Calculated properties

Compound, Space group, Functional, Remark, CBM effective mass [m_0]
CN₆O, "Pnma, no. 62", DFT-LDA, doubtful: the differences between the cells may be largely numerical noise or rounding, 3.09
ordered Mg₀.₅Zn₀.₅SnTe₂, "Pmm2, no. 25", r2SCAN meta-GGA, -, 0.29